DFT (LDA) run on CdCl2-type Cl₂Co (R3̄m, #166), two-dimensional structure, 1 monolayer finished: largest spin moment on one atom = 2.381 μB
HSEsol run on BaF₆Mo (R3̄, #148) finished: largest spin moment on one atom = 1.722 μB